compound; symmetry; system; method; remark; result
dissociation of adsorbed SiHCH₃ to adsorbed CH₃ and SiH on Si-terminated HfSi(210) (lattice constants b < c < a); -; -; harmonic transition-state theory on rev-vdW-DF2; this method missed its lab check on barriers; "log10 of the forward rate constant in s⁻¹ at 200 °C 1.9; log10 of the forward rate constant in s⁻¹ at 300 °C 3.9; log10 of the forward rate constant in s⁻¹ at 400 °C 5.3; log10 of the site-normalized backward rate constant in s⁻¹ at unit coverages, 300 °C 11.2"
the gas-phase protolysis Pt(CH3)CpI2 + HI → PtCpI3 + CH4; -; -; ωB97M-V//ωB97X-D3(BJ); this method missed its lab check on transition metals' reaction enthalpies; "reaction enthalpy ΔH_r (298 K) -77.6 kJ mol⁻¹; reaction free energy ΔG at 100 °C and 1 bar -76.7 kJ mol⁻¹; reaction free energy ΔG at 200 °C and 1 bar -75.7 kJ mol⁻¹; reaction free energy ΔG at 300 °C and 1 bar -74.4 kJ mol⁻¹; reaction free energy ΔG at 400 °C and 1 bar -72.9 kJ mol⁻¹"
SiH₂Cl₂ adsorbate on Si-terminated NbSi₂(101̄2) bearing 9.1 Cl atoms nm⁻²; -; simulation cell of 1.53 nm² in the surface plane; rev-vdW-DF2; "the surface itself rearranges; the layer rearranges into a lower form than its reference; an adsorbed state may be short-lived; it may split as it lands; the layer has a lower arrangement that the search missed; the search may have missed a lower arrangement of the layer; may include a further rebuilding of the surface"; "adsorbate Cl–Si bond length 2.06 Å; adsorbate Si–H bond length 1.48 Å"
Ni adatom formation via Ni(CH₃C(O)CHC(CH₂)O)* → Ni* + CH₃C(O)CHC(CH₂)O* on the Al-terminated (100) face of NiAl; -; -; rev-vdW-DF2; this method puts whole depositions too far uphill; reaction energy relative to isolated adsorbed species, without coadsorbate interactions -0.36 eV
bare hexagonal La₂O₃(0001) surface; -; "surface O atom (bonded to Mo of the adsorbate; 3.6 Å above the adsorbate-free surface's top heavy atom) beside reacted MoF6 (split into F5MoO (with O from the slab, on La) and F (on La)), surface coverage 0.83 nm⁻²"; PBEsol ΔSCF on r2SCAN+rVV10 geometries; "its lab check passed, but had no case like this; the substrate's O line converged slowly; other products may be lower; a little less sure, as it converged slowly"; ΔBE(O 1s) vs. the substrate peak 3.30 eV
CoSi; P2₁3, No. 198; Brᵢ migration, path involves Co kick-out, forming Br_Co; r2SCAN+rVV10 + harmonic transition-state theory on rescaled r2SCAN geometries and vibrations; "not checked against measurements; the small cell strains the interstitial, raising its energy; the small cell strains the saddle, raising its energy; one saddle of the network is mostly a move of host atoms, with an assumed prefactor; an unconverged hop may be higher; most of the impurity would be trapped at vacancies, so a measured diffusivity would be lower"; "log10 of the diffusion coefficient in m²/s at 100 °C -20.9; log10 of the diffusion coefficient in m²/s at 400 °C -14.9; log10 of the diffusion coefficient in m²/s at 800 °C -12.1; effective activation energy of diffusivity, −k_B d(ln D)/d(1/T), at 400 °C 0.99 eV; log₁₀[D₀/(m² s⁻¹)] at 400 °C -7.5"
a Si vacancy near the interface of Si2N2O on Si(001); -; 2.3 Å into the Si from interface 1, at a site bonded to 4 Si; HSE; "one site in one model; this method missed its lab check"; isotropic Si-29 hyperfine coupling constant of the atom with the largest spin density, charge state -1 -516.3 MHz
clean (110) surface of tungsten; -; "surface W atom (bonded to 10 W, and to C and Al of the adsorbate; 0.1 Å above the adsorbate-free surface's top heavy atom) beside the adsorbed product of the step AlHMe2 → AlMe2* + H*, surface coverage 0.88 nm⁻²"; r2SCAN+rVV10; the product may have lower forms; "minimum W–W bond length 2.71 Å; longest W–W bond length 3.24 Å; d(W–C_ads) 2.50 Å; d(W–Al_ads) 2.67 Å"
perovskite PbTiO3; -; (111) film at +2% biaxial strain, space group Cm, pseudocubic axes a ≤ b ≤ c, single domain at 0 K and fixed strain; GGA-PBEsol; "the same calculation in r2SCAN+rVV10 missed its lab check; the cell is polar, so this may be a frozen ferroelectric's response"; "smallest principal component of the static permittivity tensor 25.8; intermediate principal static dielectric constant 146; highest principal value of the static permittivity tensor 299"
the reaction HCOOH* → HCO* + OH* on Mo(110) precovered with 1.7 C6H6 per nm²; -; 1.75 nm² cell; harmonic transition-state theory on rev-vdW-DF2; this method missed its lab check on clean surfaces' barriers; "log10 of the forward rate constant in s⁻¹ at 200 °C 12.2; log10 of the forward rate constant in s⁻¹ at 300 °C 12.4; log10 of the forward rate constant in s⁻¹ at 400 °C 12.5; log10 of the site-normalized backward rate constant in s⁻¹ at unit coverages, 300 °C -0.9"
amorphous gallium-zinc oxide (2:1 Ga:Zn); -; "Zn atom (bonded to 4 O; 3.76 Å from the defect) at interstitial H (charge +1; as a hydroxyl; nearest metals Ga at 2.3 Å, Zn at 2.6 Å, Zn at 2.6 Å, Ga at 3.1 Å and Zn at 3.1 Å)"; r²SCAN; "not checked against measurements; a learned potential made the glass; without the cell's charged background, about 0.2 eV higher per unit of positive charge; with the core hole its sign may differ"; "initial-state zinc 1s core-electron binding energy minus its mean value in the film without defects -0.05 eV; Zn 1s binding energy shift without final-state effects, relative to the same atom in the absence of the defect 0.02 eV"
glassy La₂Si₂O₇; -; reaction Si-O + H2 → Si-H + H-O of one molecule with one Si-O bond, at one 1.59 Å bond picked for a low transition state, with the attacked Si bonded to 4 O, and the leaving O to 1 Si and 2 La at angles of 94° and 114° to the bond, at the transition state; r2SCAN+rVV10; "a learned potential made the glass; other bonds change too; the attacked bond doesn't fully break"; "Bader atomic charge Q of the attacked silicon centre 3.22 e; net Bader charge on the departing O -1.50 e; Bader charge of the molecule's attacking hydrogen -0.63 e; q_Bader(transferred H) 0.64 e"